Simulation summary

Calculations on a Ga atom (bonded to 4 O; 3.44 Å from the defect) at interstitial H (charge +1; as a hydroxyl; nearest metals Zn at 2.3 Å, Ga at 2.4 Å, Zn at 2.8 Å, Zn at 2.9 Å and Zn at 3.1 Å) in reduced-density amorphous InGaZnO4 (ρ = 5.53 g cm⁻³) with r²SCAN (remark: such values missed their lab check; a learned potential made the glass) yield a NQCC C_Q for Ga-71 of 21.4 MHz and an asymmetry ηQ of the quadrupole coupling tensor of 0.35.

Calculations on a Ga atom (bonded to 5 O; to 4 O without the defect; 2.91 Å from the defect) at interstitial H (charge -1; as H on metal; nearest metals Ga at 1.5 Å, Ga at 1.9 Å, Ga at 2.9 Å, Ga at 3.2 Å and Ga at 3.3 Å) in Ga2O3 in the amorphous state with HSE06 on r2SCAN geometries (remark: such values missed their lab check; a learned potential made the glass; usually not the lowest form at this charge) yield a NQCC C_Q for Ga-71 of 11.7 MHz.